First-principles data

- CSc3 [R-3m, no. 166]: MACE-MPA-0 (machine-learned potential) elastic modulus C44 18.22 GPa, VRH Poisson's ratio 0.278
- Sc2TeSe [P-6m2]: PET-OMat-S (machine-learned potential) elastic modulus C44 60.23 GPa, VRH Poisson's ratio 0.285, v_L (polycrystal) 4.632 km/s, transverse acoustic velocity v_T in polycrystalline form 2.542 km/s, Debye temperature from elastic constants 295.7 K